Computed values

r2SCAN+rVV10 gives Ca4BiNSe (Cmcm) a mean atoms-in-molecules (AIM) charge on Ca of 1.41 e, a mean atoms-in-molecules (AIM) charge on Bi of -2.02 e, a mean atoms-in-molecules (AIM) charge on N of -2.03 e and a mean atoms-in-molecules (AIM) charge on Se of -1.59 e.
r2SCAN+rVV10 predicts that CsHf2Br9 (P2/c) has an elastic stiffness C44 of 7.0 GPa, an elastic stiffness C55 of 11.7 GPa, an elastic stiffness C66 of 7.4 GPa, an elastic stiffness C15 of 1.5 GPa, an elastic stiffness C25 of -0.8 GPa and an elastic stiffness C35 of 3.3 GPa.
r²SCAN predicts that PdIn2Sn2 (I4_1/amd) has an interband ε2 at 3 eV of 9.8 and an interband ε2 at 5 eV of 4.3.
r²SCAN gives Y7Pd3 (P6_3mc) (remark: metallic, and in good metals electrons carry most of the heat) a bulk-to-shear modulus ratio of 3.06, a vl of 3.80 km/s, a transverse acoustic velocity of 1.81 km/s, a vm of 2.04 km/s, a Debye temperature TD of 202 K and a minimum phonon thermal conductivity of 0.46 W m⁻¹ K⁻¹.
r2SCAN+rVV10 gives LaAuBi2 (I4/mmm) a cell volume per atom of 27.7 Å^3/atom.
r²SCAN gives Ca5CuAg4 (P4/mmm) an elastic stiffness C11 of 58.3 GPa, an elastic stiffness C12 of 31.6 GPa, an elastic stiffness C13 of 32.0 GPa, an elastic stiffness C33 of 59.2 GPa, an elastic stiffness C44 of 18.7 GPa and an elastic stiffness C66 of 18.5 GPa.
r2SCAN shifted to the HSE06 gap gives BaCaZr8(PO4)12 (P-1) a static refractive index n(0) of 1.66, an ε_inf of 2.76, a RI at 589 nm of 1.68, a Δn(λ → ∞) of 0.015, an optical birefringence at 589 nm of 0.016 and an Abbe number of 49.
r²SCAN gives SrGaTcO5 (C2/c) a ΔE_hull of 50 meV atom⁻¹, a cohesive energy of 5.35 eV per atom and a ρ_calc of 5.29 g/cm³.